We ran LAK on r²SCAN geometries on a Zn atom (bonded to 4 O; to 5 O without the defect; 2.47 Å from the defect) at an O vacancy (charge +2; the missing O was bonded to 2 In, 1 Ga and 1 Zn; nearest metals In at 2.3 Å, Zn at 2.5 Å, In at 3.0 Å, Ga at 3.3 Å and Ga at 3.4 Å) in non-crystalline InGaZnO4 formed by cooling at 270 kelvin per picosecond (remark: such values missed their lab check; a learned potential made the glass; includes a lasting rearrangement of the glass) and found that its ⁶⁷Zn quadrupole coupling C_Q (eQV_zz/h) is -20.4 MHz.